First-principles data

monoclinic-phase HfO2(010) capacitor with Mo(110) electrodes and 5.6 excess O atoms per nm², Mo atom (bonded to 10 Mo at 2.58 to 3.21 Å and 2 Hf at 3.18 to 3.65 Å; 2.0 Å from the defect's centre; in the electrode's outer plane) at an O vacancy (1.9 Å into the monoclinic HfO2(010) from the electrode's outer plane) in a stack
functional: PBEsol ΔSCF on r2SCAN geometries
remark: atoms' shifts narrowly missed their lab check; one small model of the interface
Mo 3d5/2 core-electron binding energy (CEBE) from the Fermi level, with one-line calibration to experiment: 227.80 eV
Mo 3d core-level shift relative to the mean binding energy inside the defect-free electrode: -0.38 eV
molybdenum 3d chemical shift excluding final-state screening, referred to the average photoemission line inside the electrode when the defect is not present: -0.29 eV
Mo 3d CLS, final-state part (ref. electrode interior mean, no defect): -0.09 eV

cubic diamond (C), Li in an interstitial position
functional: DD-RSH-CAM
remark: the carriers may be the host's own; a lower state may be missing; this method missed its lab check on levels
zero-phonon line for hole capture in charge state 0: 4.92 eV
Franck-Condon shift dFC for capture of a hole by a center of charge 0: 1.38 eV
⟨ħω⟩ (h⁺ capture, initial q = 0): 80 meV
S (Huang–Rhys, lower bound) for h⁺ capture at q = 0: 17.3
classical hole capture barrier from the configuration coordinate diagram (initial charge 0): 2.27 eV
luminescence band maximum for radiative capture of a hole by the defect with charge 0: 3.54 eV

Si(111), with one H on each top Si atom, etch step (*Si)SiF3 + H2O(g) → *SiH + SiF3(OH)(g) (H2O breaking the last Si-Si back bond), 1.15 nm² cell
functional: r2SCAN+rVV10
remark: not checked against measurements
adsorption energy before reaction (negative if bound): -0.21 eV
energy change of reaction, separated reactants to products after desorption: -0.90 eV
reaction energy to the adsorbed products, referenced to the separated reactants, excluding desorption: -1.11 eV
product desorption energy: 0.21 eV

aqueous conversion of [VO2Cl2]⁻ (tetrahedral, singlet) to [VO2Cl2(H2O)2]⁻ (octahedral, singlet), balanced by liquid water
functional: ωB97M-V/SMD//B3LYP-D4 with 12 explicit outer waters and a learned potential's vibrations
remark: not checked against measurements; unsure by about 10 kJ/mol
change in standard Gibbs free energy at 25 °C: 10.0 kJ mol⁻¹